Computed values

compound	symmetry	theory	result	experiment
Pt8Ta	I4/mmm	r2SCAN	plasma frequency 5.81 eV; rms Fermi velocity 4.81 ×10⁵ m/s; resistivity times mean free path 8.19 ×10⁻¹⁶ Ω m²; lowest plasma frequency 5.70 eV; highest plasma frequency 6.03 eV; resistivity times mean free path along best axis 7.77 ×10⁻¹⁶ Ω m²	-
Pt2RhBa8	C2/m	r²SCAN+rVV10	electrons per atom (filled shells, Ba 5p) 6.0; band centre from the Fermi level (filled shells, Ba 5p) -14.23 eV; electrons per atom (filled shells, Rh 4d) 9.1; band centre from the Fermi level (filled shells, Rh 4d) -2.00 eV; electrons per atom (filled shells, Pt 5d) 9.5; band centre from the Fermi level (filled shells, Pt 5d) -2.80 eV	-
orthorhombic MoRb2O4	Pnma	r2SCAN	density 3.84 g/cm³	density 3.831 g/cm³ (II, orthorhombic, Pmcn setting, X-ray powder diffraction)
Zr4InTe8	R-3m	r²SCAN+rVV10	elastic constant (C11) 76.3 GPa; elastic constant (C12) 15.2 GPa; elastic constant (C13) 7.9 GPa; elastic constant (C33) 26.6 GPa; elastic constant (C44) 16.6 GPa; elastic constant (C14) -6.7 GPa	-
Ga6Fe6Tm	Immm	r2SCAN	states at the Fermi level per eV per atom of its element (Tm 5d) 0.36; states at the Fermi level per eV per atom of its element (Fe 3d) 0.47; states at the Fermi level per eV per atom of its element (Ga 4s) 0.024; states at the Fermi level per eV per atom of its element (Ga 4p) 0.26	-
Ag2PdMg3	P-3m1	r2SCAN	states at the Fermi level per eV per atom of its element (Pd 4d) 0.16; states at the Fermi level per eV per atom of its element (Ag 4d) 0.030	-
La2Pt4Ga3P	P-4m2	r2SCAN	shear modulus 18.2 GPa; Young's modulus 52.1 GPa; Poisson ratio 0.43; density 11.3 g/cm³; hydrostatic bulk modulus 131 GPa; universal anisotropy index 26	-
Rh4Mn3Ta	P4/mmm	r2SCAN	nearest neighbours (Mn–Rh) 2.66 Å; nearest neighbours (Ta–Rh) 2.66 Å	-
C3H6AgClN4	Pnma	r²SCAN+rVV10	bulk over shear modulus 2.19; longitudinal sound speed 3.46 km/s; transverse sound speed 1.85 km/s; mean sound speed 2.06 km/s; Debye temperature 279 K; minimum lattice thermal conductivity 0.82 W/(m K)	-
C15H30O4	P1	r²SCAN+rVV10	electron mass (at 9° from [101]) 1.1 m_e; electron mass (at 10° from the normal to the ac plane) 1.4 m_e; electron mass (at 8° from [10−1]) 1.6 m_e	-
V7Rh6	R-3m	r2SCAN	resistivity times mean free path along worst axis 25.2 ×10⁻¹⁶ Ω m²	-
PdNi2Zr	P4/mmm	r2SCAN	plasma frequency 2.41 eV; rms Fermi velocity 2.65 ×10⁵ m/s; resistivity times mean free path 39.9 ×10⁻¹⁶ Ω m²; lowest plasma frequency 2.08 eV; highest plasma frequency 2.56 eV; resistivity times mean free path along best axis 33.1 ×10⁻¹⁶ Ω m²	-
Al2AuSr	Cmcm	r2SCAN	elastic constant (C44) 31.4 GPa; elastic constant (C55) 60.3 GPa; elastic constant (C66) 27.8 GPa	-
Zn16RuLa2	R3m	r2SCAN	formation energy -0.28 eV per atom	-
CsCl-type ZnMn	-	r2SCAN	log moment slope with log volume 0.54; hydrostatic bulk modulus 93.2 GPa	-
Cu2Pd3Cr	Cmmm	r2SCAN	mean Bader charge (Cr) 0.94 e; mean Bader charge (Pd) -0.44 e; mean Bader charge (Cu) 0.19 e	-